r2SCAN meta-GGA gives the (11-20) surface of AlBAs2 in R3m (13.0 Å thick layer) (remark: doubtful: it includes the strain energy of another functional's geometry) a surface energy of 0.62 J/m2.
SevenNet-0+D3(BJ) (machine-learned potential) gives the (11-20) surface of GaInPAs in P3m1 (6.1 Å thick layer) a surface energy of 0.67 J/m2.
rigid-ion Morse (force field) gives the (100) surface of ZrMgLi2O4 in I-4m2 (10.5 Å thick layer) a surface energy of 1.35 J/m2.
GGA-PBEsol gives the (10-10) surface of MoTaN2 in P-3m1 (7.4 Å thick layer) a surface energy of 2.38 J/m2.
PBE+D4 gives the (001) surface of KF in Fm-3m (10.6 Å thick layer) (remark: doubtful: it includes the strain energy of another functional's geometry) a surface energy of 0.23 J/m2.
GGA-PBE predicts that the (110) surface of Co2HfSi in P4/mmm (7.9 Å thick layer) (remark: doubtful: it includes the strain energy of another functional's geometry) has a surface energy of 1.44 J/m2.
GGA-PBEsol gives the (001) surface of GeSiO4 in P21 (14.1 Å film) a surface energy of 1.57 J/m2.
r2SCAN meta-GGA gives the (010) surface of Sn8AuPt in C222 (11.8 Å thick layer) a surface energy of 0.40 J/m2.
PET-OMAD-S (machine-learned potential) predicts that the (11-20) surface of RuMo in P-6m2 (9.6 Å thick layer) has a surface energy of 2.89 J/m2.
GGA-PBEsol gives the (0001) surface of alpha-Ga2O3 (6.7 Å thick layer) a surface energy of 1.02 J/m2.
GGA-PBEsol gives the (0001) surface of alpha-quartz GeO2 in P3221 (11.4 Å thick layer) a surface energy of 0.54 J/m2.
PET-OMAD-S (machine-learned potential) predicts that the (010) surface of FeSbS in P21/c (8.8 Å film) has a surface energy of 1.01 J/m2.
r2SCAN+rVV10 predicts that the (100) surface of Ga3As2P in I-4m2 (10.0 Å film) has a surface energy of 0.92 J/m2.
MACE-MPA-0 (machine-learned potential) gives the (100) surface of Ti4ZrHfN6 in C2/m (13.8 Å thick layer) a surface energy of 2.55 J/m2.
PET-OMat-S (machine-learned potential) gives the (110) surface of zincblende TaC (10.1 Å thick layer) a surface energy of 2.02 J/m2. Experimentally, TaC (phase not stated) has a mean surface energy of 1.29 J/m² (1373 K).
DFT-LDA predicts that the (001) surface of B31 MnP (11.7 Å thick layer) (remark: doubtful: it includes the strain energy of another functional's geometry) has a surface energy of 2.48 J/m2.
GGA-PBEsol predicts that the (11-20) surface of NbHfCN in P-6m2 (7.4 Å thick layer) has a surface energy of 1.84 J/m2.
MACE-MPA-0 (machine-learned potential) predicts that the (010) surface of MgZn3O4 in Amm2 (7.7 Å film) (remark: doubtful: the cell's symmetry or starting geometry may have kept it from a lower structure) has a surface energy of 2.29 J/m2.
PET-OMat-S (machine-learned potential) predicts that the (110) surface of TaTe4 in P4/mcc (9.2 Å film) has a surface energy of 0.11 J/m2.
MACE-MPA-0 (machine-learned potential) gives the (110) surface of Al2CoIr in P4/mmm (4.1 Å thick layer) a surface energy of 2.07 J/m2.
PET-OMat-S (machine-learned potential) gives the (010) surface of SnGeSTe in Cm (8.4 Å thick layer) a surface energy of 0.21 J/m2.
GGA-PBE predicts that the (11-20) surface of LiNbO3-type TaLiO3 (7.7 Å thick layer) (remark: doubtful: it includes the strain energy of another functional's geometry) has a surface energy of 1.31 J/m2.
SevenNet-l3i5 (machine-learned potential) predicts that the (010) surface of LiNa2N3O6 in Imm2 (10.3 Å thick layer) has a surface energy of 0.19 J/m2.
GGA-PBEsol gives the (110) surface of Si2CGe in I-42d (7.0 Å thick layer) a surface energy of 1.59 J/m2.